Sr3Tm2Ge3O12 garnet
functional: r2SCAN
remark: 4f moments left out
total magnetic moment per atom: 0.00 μB per atom

MoNiB2 in Pnma
functional: r2SCAN
total magnetic moment per atom: 0.00 μB per atom

Bi3O2S3 in I4/mmm
functional: r2SCAN
total magnetic moment per atom: 0.00 μB per atom

Ca3AlSbO7 in I4mm
functional: HSE06
total magnetic moment per atom: 0.00 μB per atom

Mg5OS4 in I-4m2
functional: r2SCAN
total magnetic moment per atom: 0.00 μB per atom

Ir2Ge3 in R-3c
functional: r2SCAN
total magnetic moment per atom: 0.00 μB per atom

Ti5O2 in C2/m
functional: r2SCAN+rVV10
total magnetic moment per atom: 0.00 μB per atom

Ba2AsCl in I41/amd
functional: HSEsol
total magnetic moment per atom: 0.00 μB per atom

NiMnIn2O6 in P21/c
functional: HSE06
total magnetic moment per atom: 0.50 μB per atom

Sc2OsPt in Fm-3m
functional: r2SCAN+rVV10
total magnetic moment per atom: 0.00 μB per atom

OsPS in P21/c
functional: r2SCAN
total magnetic moment per atom: 0.00 μB per atom

Zn3Hf2O7 in Cmc21
functional: HSE06
total magnetic moment per atom: 0.00 μB per atom